Task: estimate the r2SCAN+rVV10 result for polar orthorhombic (Pca21) Hf0.5Zr0.5O2 with Mg on 3.12% of the cation sites and compensating vacancies on 1.56% of the O sites ((111)-oriented film at -1% biaxial strain, single Zr16Hf15MgO63 special quasirandom structure, lowest unconstrained polarization-switching path found for 32 formula units) (remark: not checked against measurements).
Answer: energy barrier to polarisation reversal, ΔEb 38.4 meV per formula unit

Q: What does LDA give for wurtzite AlN with Gd on 33.3% of the cation sites ((0001) film at -1% biaxial strain, one quasi-random Al32Gd16N48 cell, lowest unconstrained path found for polarization reversal in 48 formula units) (remark: not checked against measurements)?
A: The energy barrier to polarisation reversal, ΔEb is 25.5 meV per formula unit.

Task: estimate the r2SCAN+rVV10 result for polar orthorhombic (Pca21) ZrO2 with Gd on 6.25% of the cation sites and compensating vacancies on 1.56% of the O sites ((111)-oriented film at -2% epitaxial strain, biaxial, one Zr30Gd2O63 special quasirandom structure, uniform switching through the Pbcm phase, oxygen ions passing through the cation planes) (remark: not checked against measurements; the polar phase is strongly distorted).
Answer: energy barrier to polarisation reversal, ΔEb 140.7 meV per formula unit, E_reversed − E_initial (dopants fixed in place) 33.9 meV per formula unit, half the switched polarization along c 74.8 μC/cm² and OOP spontaneous polarization 44.5 μC/cm²

Task: estimate the PBEsol result for polar orthorhombic (Pca21) Hf0.5Zr0.5O2 with Pb on 6.25% of the cation sites and compensating vacancies on 3.12% of the O sites (stress-free, single Hf15Zr15Pb2O62 special quasirandom structure, collective polarization reversal through the Pbcm intermediate with oxygen crossing the cation planes) (remark: not checked against measurements).
Answer: energy barrier to polarisation reversal, ΔEb 131.7 meV per formula unit, E_reversed − E_initial (dopants fixed in place) 1.1 meV per formula unit and half the switched polarization along c 63.4 μC/cm²

Task: estimate the r2SCAN+rVV10 result for Be,O-codoped wurtzite AlN with 8.33% of the cation sites occupied by Be and 8.33% of the anion sites by O (zero external stress, single Al44Be4N44O4 SQS cell, lowest-lying free (unconstrained) switching path found, 48-f.u. cell) (remark: not checked against measurements).
Answer: energy barrier to polarisation reversal, ΔEb 82.7 meV per formula unit

Task: estimate the HSE06 on r2SCAN+rVV10 geometries result for wurtzite GaN in which Be replaces 6.25% of the cations and 2.08% of the N sites are left vacant for charge compensation (fully relaxed, one Ga45Be3N47 SQS, uniform switching through the layered hexagonal (P6_3/mmc) structure) (remark: not checked against measurements).
Answer: energy barrier to polarisation reversal, ΔEb 450.3 meV per formula unit

Q: What does LDA give for polar orthorhombic Hf0.5Zr0.5O2 doped with 6.25% Sc (cation-site basis) with both compensating (1.56%) and uncompensated (3.12%) vacancies on the O sites (stress-free, single Hf15Zr15Sc2O61 special quasirandom structure, collective polarization reversal through the Pbcm intermediate with oxygen crossing the cation planes) (remark: not checked against measurements)?
A: The energy barrier to polarisation reversal, ΔEb is 137.0 meV per formula unit, the E_reversed − E_initial (dopants fixed in place) is 15.2 meV per formula unit and the half the switched polarization along c is 65.9 μC/cm².

Q: What does r2SCAN+rVV10 give for Ge-substituted Pca2₁ ZrO2, 6.25% of cation sites ((111)-oriented film at -2% epitaxial strain, biaxial, one Zr30Ge2O64 special quasirandom structure, uniform switching through the Pbcm phase, oxygen ions passing through the cation planes) (remark: not checked against measurements)?
A: The energy barrier to polarisation reversal, ΔEb is 115.3 meV per formula unit, the E_reversed − E_initial (dopants fixed in place) is -11.6 meV per formula unit, the half the switched polarization along c is 74.7 μC/cm² and the OOP spontaneous polarization is 44.8 μC/cm².

Task: estimate the HSE06 on r2SCAN+rVV10 geometries result for zinc- and tantalum-codoped wurtzite AlN, with 25% and 12.5% of cation sites occupied, respectively (fully relaxed, one Al30Zn12Ta6N48 SQS, uniform switching through the layered hexagonal (P6_3/mmc) structure) (remark: not checked against measurements).
Answer: energy barrier to polarisation reversal, ΔEb 159.7 meV per formula unit

Task: estimate the r2SCAN+rVV10 result for polar orthorhombic (Pca21) Hf0.5Zr0.5O2 with In on 18.8% of the cation sites and compensating vacancies on 4.69% of the O sites (unstressed, a single quasi-random Hf13Zr13In6O61 supercell, uniform P reversal in which polar and spacer layers trade places) (remark: not checked against measurements; the polar phase is strongly distorted; a more distorted form of the stress-free polar phase is lower).
Answer: energy barrier to polarisation reversal, ΔEb 40.6 meV per formula unit, E_reversed − E_initial (dopants fixed in place) 39.8 meV per formula unit and half the switched polarization along c 38.3 μC/cm²

Task: estimate the r2SCAN result for zinc- and niobium-codoped wurtzite GaN, with 8.33% and 4.17% of cation sites occupied, respectively (fully relaxed, one Ga42Zn4Nb2N48 SQS, uniform switching through the layered hexagonal (P6_3/mmc) structure) (remark: not checked against measurements).
Answer: energy barrier to polarisation reversal, ΔEb 418.8 meV per formula unit, E_reversed − E_initial (dopants fixed in place) 2.6 meV per formula unit and half the switched polarization along c 131.5 μC/cm²

Q: What does r2SCAN+rVV10 give for polar orthorhombic (Pca21) ZrO2 with Sr on 3.12% of the cation sites and compensating vacancies on 1.56% of the O sites ((111) film at -3% biaxial strain, one quasi-random Zr31SrO63 cell, uniform polarization reversal with oxygen crossing the cation planes, through Pbcm) (remark: not checked against measurements)?
A: The energy barrier to polarisation reversal, ΔEb is 101.6 meV per formula unit, the E_reversed − E_initial (dopants fixed in place) is -2.8 meV per formula unit, the half the switched polarization along c is 61.3 μC/cm² and the OOP spontaneous polarization is 37.0 μC/cm².